Simulation summary

1. O8P2PbTi [C2/c, monoclinic]: r2SCAN shifted to the HSE06 gap zero-frequency electronic refractive index 1.89, ε_inf 3.59, n at 589 nm 1.94, birefringence in the long-wavelength limit 0.067, 589 nm birefringence 0.077, V_d 25
2. Bi3O7P [C2/m, monoclinic]: r2SCAN shifted to the HSE06 gap threshold energy for direct absorption of 1 per micrometer 3.74 eV, theoretical energy difference ΔE (absorption onset minus band gap) 0.21 eV, threshold energy for direct absorption of 10 per micrometer 4.91 eV, 589 nm absorption coefficient due to k-conserving transitions 0.00 per μm, ideal PCE at 0.5 μm absorber thickness (direct transitions only) 0.4 %
3. Br7IZr3 [P3m1, trigonal]: r2SCAN+rVV10 absolute value of the nuclear quadrupole coupling constant of iodine 188 MHz, frequency of the uppermost I NQR line 56.3 MHz
4. KTlTeO3 [P-3]: DFT (r2SCAN) E_above_hull 26 meV per atom, energy of cohesion 3.58 eV per atom, D_calc 5.58 g cm⁻³, formation energy per atom including spin-orbit coupling -1.251 eV per atom
5. FeNi [C2/m]: DFT (r2SCAN) heat of formation -0.06 eV per atom
6. LaCu2O4 [C2/c]: hybrid DFT (HSE06) theoretical minimum direct band gap 1.87 eV
7. Bi2InNiO6 [Pc, monoclinic]: r2SCAN+U separation of the two highest valence bands in the VBM spin channel 0.18 eV
8. Fe5Li6O12 [C2, monoclinic]: r2SCAN+U electron DOS mass m_de 2.7 m₀, N_c at room temperature 1.1e+20 per cm³, energy difference from the first conduction band to the next with the same spin 0.18 eV, energy offset to the CBM of the other spin channel 1.06 eV, effective mass of a hole (m*_h) 2.6 m₀, m_dh* 4.8 m₀
9. CaCu2MgSi2 [P-3m1, trigonal]: DFT (r2SCAN) wavelength at the reflectance minimum 620 nm, reflectivity at the bottom of the spectral dip 31 %
10. C20H18N4O4 [P-1, triclinic]: r2SCAN+rVV10 occupation n_2p per N atom 3.4, mean energy of the filled nitrogen 2p states measured from the valence band edge -4.63 eV
11. Ti3In [Pm-3m]: DFT (r2SCAN) density of states at the Fermi level 0.58 per eV per atom
12. SSeTa4 [P4mm, tetragonal]: r2SCAN+rVV10 free-carrier plasma frequency 2.68 eV, Fermi-surface rms average of v_F 2.79 ×10⁵ m/s, figure of merit ρ_0λ 22.2 ×10⁻¹⁶ Ω m², min. plasma freq. 2.05 eV, ħω_p (max) 2.94 eV, ρλ along the most favorable axis 18.4 ×10⁻¹⁶ Ω m²
13. Al8Au4BaSi [I4/mmm, tetragonal]: DFT (r2SCAN) density of states at the Fermi level 0.24 per eV per atom
14. MoSe4W [P-6m2, hexagonal]: r2SCAN shifted to the HSE06 gap + spin-orbit coupling n_⊥c (λ = 589 nm) 4.65, refractive index n in the crystallographic c direction at λ = 589 nm 3.34
15. CEu2GeO7 [P-1, triclinic]: r2SCAN shifted to the HSE06 gap n(589 nm) at 22° from c 1.96, index of refraction at 35° to the a-axis for a wavelength of 589 nm 2.08, refractive index n at 34° from [010] (λ = 589 nm) 2.10
16. AlBa2In [Amm2, orthorhombic]: DFT (r2SCAN) absolute value of the nuclear quadrupole coupling constant of aluminum 6.34 MHz, frequency of the uppermost Al NQR line 1.90 MHz